First-principles data

Compound & Space group & System & Functional & Longest distance from W to its first shell of neighbours [Å] & Strain normal to the (001) plane [%] \\
\hline
W3MoSe4Te4 & Pm & -3% biaxial strain in the (001) plane & r2SCAN+D3(BJ) & 2.813 & 2.610 \\